First-principles data

Nd2SbO2 [I4/mmm, no. 139], +2% biaxial strain in the (110) plane by PET-OMat-S (machine-learned potential) => strain energy 7.322 meV/atom, mean in-plane normal stress in the tension-positive convention 2.544 GPa
hexagonal close-packed Ni, -1.6% uniaxial strain along [1-100] by MEAM (force field) (remark: without LO-TO splitting) => ω_max(Γ) 309 cm^-1